crystal  space group  system  theory  remark  result
Mg3ZrCu4  R-3m  Sc substituting for Zr, 1 in 4  BEEF-vdW  -  electronic DOS in a window of about ±0.4 eV centered on the Fermi energy 0.460 states/eV per atom
Ni2Au2In  C2/c  Pb substituting for In, 1 in 6  WC  -  electronic DOS in a window of about ±0.4 eV centered on the Fermi energy 0.680 states/eV per atom
Zn₂SiO₄-II  -  Si-site Re, 1 out of 4  LDA  doubtful: the moment doesn't fit the electron count, so bands are partly filled on this k-mesh  net magnetic moment of the simulation cell (spin only) 1.263 μ_B; maximum atom-resolved spin moment 0.970 μ_B
Al₂CuCoRu₂(110) surface  P4/mmm  t_film = 8.2 Å  HSE  -  electron work function 4.70 eV
orthorhombic NiYO₃ perovskite(100) surface  -  t_film = 5.5 Å  HSE  -  total magnetic moment per atom 0.20 μB per atom
MnSe(112̄0) surface  P6₃/mmc  t_film = 3.8 Å  GGA-PBEsol  not the ground state  average nearest-neighbor distance 2.493 Å; film thickness (nucleus to nucleus) 2.502 Å; separation of the closest pair of atoms 2.493 Å
ordered Mg₀.₅Zn₀.₅Ag  Fm3̄m  Mg-site Li, 1 out of 8  r²SCAN  doubtful  substitutional energy -0.08 eV
Ag₃Zr₂  P4/nmm  -  HSE  -  computed band gap E_g 0.00 eV
Ag₄Au₄Pt(100) surface  I4/mmm  t_film = 8.5 Å  PET-OMat-S (machine-learned potential)  -  specific surface energy 0.93 J m⁻²
GaAuSe₂  P4₂/m  Se-site As, 1 out of 16  MS0  -  net magnetic moment of the simulation cell (spin only) 1 μ_B; maximum atom-resolved spin moment 0.286 μ_B
Al₅Ti₂Zr  C2/m  neutral missing Zr atom, supercell of 32 atoms  BLYP  -  electronic DOS in a window of about ±0.4 eV centered on the Fermi energy 0.557 states/eV per atom
Cu₅Pd₇  -  (100)-oriented film, ~7 Å thick ({10-10} of the parent hexagonal lattice), outermost Cu replaced by Ni  r²SCAN  -  electron work function 4.92 eV